Calculated properties

With DFT-r2SCAN, we obtain for the barium nickel platinum antimonide Ba2NiPt3Sb4 (No. 115) a σ_abs/V for a small spherical nanoparticle in water at λ = 400–700 nm of 22 μm²/μm³ and a σ_abs/V for a small spherical nanoparticle in water at λ = 700–1350 nm of 8.5 μm²/μm³.
With DFT-r2SCAN, we obtain for intermetallic ScPtGa2 (No. 63) a σ_abs/V for a small spherical nanoparticle in water at λ = 400–700 nm of 15 μm²/μm³ and a σ_abs/V for a small spherical nanoparticle in water at λ = 700–1350 nm of 5.4 μm²/μm³.
Calculations on Nb2GaC MAX phase with DFT-r2SCAN yield a σ_abs/V for a small spherical nanoparticle in water at λ = 400–700 nm of 10 μm²/μm³ and a σ_abs/V for a small spherical nanoparticle in water at λ = 700–1350 nm of 5.9 μm²/μm³.
Calculations on intermetallic Pt12In3Al (No. 123) with DFT-r2SCAN yield a σ_abs/V for a small spherical nanoparticle in water at λ = 400–700 nm of 12 μm²/μm³ and a σ_abs/V for a small spherical nanoparticle in water at λ = 700–1350 nm of 4.1 μm²/μm³.
With DFT-r2SCAN, we obtain for CuZn2Ga (P4/mmm) a σ_abs/V for a small spherical nanoparticle in water at λ = 400–700 nm of 7.6 μm²/μm³ and a σ_abs/V for a small spherical nanoparticle in water at λ = 700–1350 nm of 2.5 μm²/μm³.
Calculations on the scandium rhodium gallium germanide Sc2Rh4GaGe (No. 123) with DFT-r2SCAN yield a σ_abs/V for a small spherical nanoparticle in water at λ = 400–700 nm of 12 μm²/μm³ and a σ_abs/V for a small spherical nanoparticle in water at λ = 700–1350 nm of 4.7 μm²/μm³.
With DFT-r2SCAN, we obtain for Ca4Mg3Cu (P4/mmm) a σ_abs/V for a small spherical nanoparticle in water at λ = 400–700 nm of 36 μm²/μm³ and a σ_abs/V for a small spherical nanoparticle in water at λ = 700–1350 nm of 6.5 μm²/μm³.
Calculations on ZrV2Mo (Immm) with DFT-r2SCAN yield a σ_abs/V for a small spherical nanoparticle in water at λ = 400–700 nm of 11 μm²/μm³ and a σ_abs/V for a small spherical nanoparticle in water at λ = 700–1350 nm of 4.5 μm²/μm³.
Calculations on the cerium nickel silicide CeNi2Si2 (No. 139) with DFT-r2SCAN yield a σ_abs/V for a small spherical nanoparticle in water at λ = 400–700 nm of 20 μm²/μm³ and a σ_abs/V for a small spherical nanoparticle in water at λ = 700–1350 nm of 5.2 μm²/μm³.
Calculations on Hf3GeCN (No. 164) with DFT-r2SCAN yield a σ_abs/V for a small spherical nanoparticle in water at λ = 400–700 nm of 17 μm²/μm³ and a σ_abs/V for a small spherical nanoparticle in water at λ = 700–1350 nm of 4.7 μm²/μm³.
Calculations on intermetallic Nb2RhZn (No. 123) with DFT-r2SCAN yield a σ_abs/V for a small spherical nanoparticle in water at λ = 400–700 nm of 15 μm²/μm³ and a σ_abs/V for a small spherical nanoparticle in water at λ = 700–1350 nm of 3.2 μm²/μm³.
Calculations on the barium vanadium nitride BaVN3 (No. 11) with DFT-r2SCAN yield a σ_abs/V for a small spherical nanoparticle in water at λ = 400–700 nm of 13 μm²/μm³ and a σ_abs/V for a small spherical nanoparticle in water at λ = 700–1350 nm of 3.3 μm²/μm³.
Calculations on intermetallic ScCoRuIn (No. 216) with DFT-r2SCAN yield a σ_abs/V for a small spherical nanoparticle in water at λ = 400–700 nm of 16 μm²/μm³ and a σ_abs/V for a small spherical nanoparticle in water at λ = 700–1350 nm of 4.5 μm²/μm³.
Calculations on Ca5Ag2Ge (I4/mcm) with DFT-r2SCAN yield a σ_abs/V for a small spherical nanoparticle in water at λ = 400–700 nm of 33 μm²/μm³ and a σ_abs/V for a small spherical nanoparticle in water at λ = 700–1350 nm of 7.9 μm²/μm³.
Calculations on intermetallic MoNi2Pt6 (No. 12) with DFT-r2SCAN yield a σ_abs/V for a small spherical nanoparticle in water at λ = 400–700 nm of 9.5 μm²/μm³ and a σ_abs/V for a small spherical nanoparticle in water at λ = 700–1350 nm of 2.2 μm²/μm³.
Calculations on the lanthanum gold germanide La2Au6Ge3 (No. 189) with DFT-r2SCAN yield a σ_abs/V for a small spherical nanoparticle in water at λ = 400–700 nm of 18 μm²/μm³ and a σ_abs/V for a small spherical nanoparticle in water at λ = 700–1350 nm of 5.9 μm²/μm³.